First-principles data

## orthorhombic titanium tungsten oxide (TiWO5) (space group Pmn2_1, No. 31), (100) surface plane, 9.5 Å film
PBE results
mean nearest-neighbour (NN) spacing: 1.786 Å
height difference between the highest and lowest nuclei in the film: 8.530 Å
minimum interatomic distance: 1.683 Å

## FeCo, (110) film, about 10 Å thick, with Ti for the outermost Co
PBEsol results
remark: doubtful
mean nearest-neighbour (NN) spacing: 2.405 Å
vertical height h between the lowest and highest atoms: 8.371 Å
nearest-neighbor distance between a substituted site and the rest of the film: 2.459 Å

## tetragonal lanthanum ruthenium silicide (LaRu2Si2) (space group I4/mmm, No. 139), (101) surface plane, 11.7 Å film
PBE results
mean nearest-neighbour (NN) spacing: 2.535 Å
height difference between the highest and lowest nuclei in the film: 10.49 Å
minimum interatomic distance: 2.341 Å

## orthorhombic AuGa intermetallic (space group Pnma, No. 62), (001) surface plane, 16.1 Å film
PBE results
mean nearest-neighbour (NN) spacing: 2.642 Å
height difference between the highest and lowest nuclei in the film: 14.75 Å
minimum interatomic distance: 2.611 Å

## orthorhombic platinum palladium silicide (PtPdSi2) (space group Pmn2_1, No. 31), (100) surface plane, 7.1 Å film
LDA results
mean nearest-neighbour (NN) spacing: 2.365 Å
height difference between the highest and lowest nuclei in the film: 5.219 Å
minimum interatomic distance: 2.334 Å

## rhombohedral ZnGeN2 (space group R3m, No. 160), (11-20) surface plane, 4.8 Å film
PBEsol results
mean nearest-neighbour (NN) spacing: 1.825 Å
height difference between the highest and lowest nuclei in the film: 3.595 Å
minimum interatomic distance: 1.746 Å

## rock-salt YN (space group Fm-3m), (110) surface, 15.6 Å film
PBE results
mean nearest-neighbour (NN) spacing: 2.350 Å
height difference between the highest and lowest nuclei in the film: 13.65 Å
minimum interatomic distance: 2.268 Å

## simple cubic Ge, (001) surface plane, 16.3 Å film
PBE results
remark: doubtful: the k-mesh, or the interpolation on it, may be too coarse
mean nearest-neighbour (NN) spacing: 2.634 Å
height difference between the highest and lowest nuclei in the film: 13.34 Å

## Ru2Al3 intermetallic, (001) surface slab, about 14 Å thick, with Ge for the outermost Al
PBEsol results
mean nearest-neighbour (NN) spacing: 2.539 Å
vertical height h between the lowest and highest atoms: 12.69 Å
nearest-neighbor distance between a substituted site and the rest of the film: 2.523 Å

## In2SeS (space group R3m), sheet, 1 layer
PBE+D3(BJ) results
mean nearest-neighbour (NN) spacing: 2.599 Å
vertical height h between the lowest and highest atoms: 5.288 Å
unit-cell edge length a: 3.949 Å

## orthorhombic strontium hafnium oxide (Sr2HfO4) (space group Pbam, No. 55), (010) surface plane, 5.2 Å film
PBE results
mean nearest-neighbour (NN) spacing: 2.166 Å
height difference between the highest and lowest nuclei in the film: 3.624 Å
minimum interatomic distance: 2.073 Å

## tetragonal Si2CGe (space group P-4m2, No. 115), (100) surface plane, 8.7 Å film
PBEsol results
mean nearest-neighbour (NN) spacing: 2.046 Å
height difference between the highest and lowest nuclei in the film: 8.448 Å
minimum interatomic distance: 1.831 Å

## RuAl (space group P213), (001) surface, 7.1 Å film
LDA results
mean nearest-neighbour (NN) spacing: 2.458 Å
height difference between the highest and lowest nuclei in the film: 5.609 Å
minimum interatomic distance: 2.423 Å

## rhombohedral C (space group R-3m, No. 166), free-standing 2D crystal, 3 layers
rVV10 results
mean nearest-neighbour (NN) spacing: 1.426 Å

## tetragonal indium gallium arsenide (InGa2As3) (space group I-4m2, No. 119), (100) surface plane, 6.2 Å film
PBE results
mean nearest-neighbour (NN) spacing: 2.535 Å
height difference between the highest and lowest nuclei in the film: 4.771 Å
minimum interatomic distance: 2.497 Å

## orthorhombic Au2InSn intermetallic (space group Pmn2_1, No. 31), (100) surface plane, 6.1 Å film
PBEsol results
mean nearest-neighbour (NN) spacing: 2.752 Å
height difference between the highest and lowest nuclei in the film: 4.422 Å
minimum interatomic distance: 2.735 Å

## orthorhombic magnesium zinc oxide (MgZnO2) (space group Cmmm, No. 65), (010) surface plane, 7.8 Å film
r²SCAN results
mean nearest-neighbour (NN) spacing: 1.895 Å
height difference between the highest and lowest nuclei in the film: 6.894 Å
minimum interatomic distance: 1.888 Å

## rhombohedral Au2In3Sn intermetallic (space group R-3m, No. 166), (10-11) surface plane, 4.0 Å film
PBEsol results
mean nearest-neighbour (NN) spacing: 2.776 Å
height difference between the highest and lowest nuclei in the film: 3.261 Å
minimum interatomic distance: 2.743 Å

## rhombohedral indium gallium oxide (InGaO3) (space group R-3, No. 148), (0001) surface plane, 4.7 Å film
PBEsol results
mean nearest-neighbour (NN) spacing: 1.992 Å
height difference between the highest and lowest nuclei in the film: 3.036 Å
minimum interatomic distance: 1.991 Å

## rhombohedral MoS2, free-standing 2D crystal, 2 layers
PBE+D3(BJ) results
mean nearest-neighbour (NN) spacing: 2.400 Å
vertical height h between the lowest and highest atoms: 9.156 Å
mean spacing of neighbouring layers: 6.024 Å

## tetragonal Hf3TiC2N2 (space group P4mm, No. 99), (110) surface plane, 9.1 Å film
PBE results
mean nearest-neighbour (NN) spacing: 2.160 Å
height difference between the highest and lowest nuclei in the film: 7.055 Å
minimum interatomic distance: 1.987 Å

## tetragonal Zn5S2Se3 (space group I-4m2, No. 119), (100) surface plane, 4.0 Å film
PBE results
mean nearest-neighbour (NN) spacing: 2.326 Å
height difference between the highest and lowest nuclei in the film: 3.735 Å
minimum interatomic distance: 2.261 Å

## 2H-CuGaO2 (space group P63/mmc), (11-20) surface, 4.5 Å film
PBE results
mean nearest-neighbour (NN) spacing: 1.852 Å
height difference between the highest and lowest nuclei in the film: 3.109 Å
minimum interatomic distance: 1.832 Å

## rhombohedral TaSiC2 (space group R3m, No. 160), (11-20) surface plane, 4.8 Å film
PBEsol results
mean nearest-neighbour (NN) spacing: 1.890 Å
height difference between the highest and lowest nuclei in the film: 3.372 Å
minimum interatomic distance: 1.815 Å